DFT results

compound & case & functional & remark & result \\
\hline
pristine (001) facet of m-HfO2 & F atom (in BF2; bonded to B, and to Hf of the surface) of reacted BF3 (split into BF2 (on Hf and O) and F (on Hf)), surface coverage 0.95 nm⁻² & HSE06 ΔSCF on r2SCAN+rVV10 geometries & its lab check passed, but had no case like this; the surface is metastable, as it has a lower form; other products may be lower & core-level F 1s binding energy (from the vacuum level of the adsorbate-free surface, calibrated to one measured line) 691.98 eV \\
clean anatase-TiO2(101) slab & F atom (bonded to C; one of 2 alike) of intact adsorbed CHF3, surface coverage 0.86 nm⁻² & r2SCAN ΔSCF on r2SCAN+rVV10 geometries & its lab check passed, but had no case like this & core-level F 1s binding energy (from the vacuum level of the adsorbate-free surface, calibrated to one measured line) 693.70 eV \\
adsorbate-free Pd(111) & F atom (bonded to 3 Pd of the surface; one of 2 alike) of reacted F2 (split into 2 × F (on Pd)), surface coverage 0.95 nm⁻² & RPBE ΔSCF on r2SCAN+rVV10 geometries & its lab check passed, but had no case like this; other products may be lower & core-level F 1s binding energy (from the Fermi level, calibrated to one measured line) 682.04 eV \\
AlN(0001), with three F for every four top Al atoms & surface F atom (bonded to Al, and to Si of the adsorbate; 0.1 Å above the adsorbate-free surface's top heavy atom) beside reacted SiMe3Cl (split into C3H9Si (on F) and Cl (on Al)), coverage 1.00 per nm² & r2SCAN ΔSCF on r2SCAN+rVV10 geometries & its lab check passed, but had no case like this; the slab has an unscreened polarization field; the slab's own field lowers the top's lines by roughly 0.55 eV against the substrate's; other products may be lower & core-level F 1s binding energy (from the vacuum level of the adsorbate-free surface, calibrated to one measured line) 693.22 eV \\
pristine (-111) facet of m-ZrO2 & F atom (bonded to C; one of 6 alike) of intact adsorbed octafluorocyclobutane, surface coverage 0.75 nm⁻² & r2SCAN ΔSCF on r2SCAN+rVV10 geometries & its lab check passed, but had no case like this & core-level F 1s binding energy (from the vacuum level of the adsorbate-free surface, calibrated to one measured line) 694.37 eV \\
bare Si0.5Ge0.5(100), with buckled dimers (p(2×2)) & F atom (bonded to Si of the surface) of reacted SiF4 (split into F3Si (on Ge) and F (on Si)), coverage 0.82 per nm² & PBEsol ΔSCF on r2SCAN+rVV10 geometries & its lab check passed, but had no case like this; one random arrangement of the alloy; other products may be lower & core-level F 1s binding energy (from the vacuum level of the adsorbate-free surface, calibrated to one measured line) 690.31 eV \\
β-Si3N4 (0001) surface without adsorbates & F atom (in C2F3; bonded to C; F-C 1.31 Å) of reacted hexafluorobutadiene (split into C2F3 (on N and Si), C2F2 (on N and Si) and F (on Si)), surface coverage 0.67 nm⁻² & r2SCAN ΔSCF on r2SCAN+rVV10 geometries & its lab check passed, but had no case like this; the surface is metastable, as it has a lower form; other products may be lower; less sure, as electrons probably drifted into a level that the hole pulls down & core-level F 1s binding energy (from the vacuum level of the adsorbate-free surface, calibrated to one measured line) 693.57 eV \\
pristine wurtzite ZnO(10-10) & F atom (bonded to Mo; F-Mo 1.83 Å; one of 2 alike) of intact adsorbed MoF6, surface coverage 0.75 nm⁻² & HSE06 ΔSCF on r2SCAN+rVV10 geometries & its lab check passed, but had no case like this; at best metastable, as a reacted form is lower; a bond of the surface opens; less sure, as electrons probably drifted into a level that the hole pulls down & core-level F 1s binding energy (from the vacuum level of the adsorbate-free surface, calibrated to one measured line) 690.37 eV \\